{"compound": "CaRu6P4", "space_group": "P-6m2", "method": "DFT-r2SCAN", "density [g cm⁻³]": 8.36, "decomposition energy ΔE_d (compound minus competing phases) [meV per atom]": 22, "atomization energy per atom [eV per atom]": 5.57, "total DOS at the Fermi energy [per eV per atom]": 0.40}
{"compound": "GeNa₂Se₃", "space_group": "P2₁/c", "method": "DFT-r2SCAN", "density [g cm⁻³]": 3.67, "decomposition energy ΔE_d (compound minus competing phases) [meV per atom]": -6, "atomization energy per atom [eV per atom]": 3.17, "experiment": "GeNa2Se3 (monoclinic, second modification): density 3.72 g/cm³ (calculated from lattice parameters, X-ray)"}
{"compound": "FeMn₂", "space_group": "I4/mmm", "method": "DFT-r2SCAN", "density [g cm⁻³]": 6.78, "decomposition energy ΔE_d (compound minus competing phases) [meV per atom]": 78, "atomization energy per atom [eV per atom]": 3.63, "total DOS at the Fermi energy [per eV per atom]": 0.54}
{"compound": "Li₈NiO₂₄Ta₇", "space_group": "P1", "method": "DFT-r2SCAN", "density [g cm⁻³]": 7.37, "decomposition energy ΔE_d (compound minus competing phases) [meV per atom]": 174, "atomization energy per atom [eV per atom]": 6.09}